DFT results

1. orthorhombic FeSiN2 [#33], element: Fe: r²SCAN+U (U by linear response) r²SCAN+U bandgap Eg (U from r²SCAN linear response, no V) 3.94 eV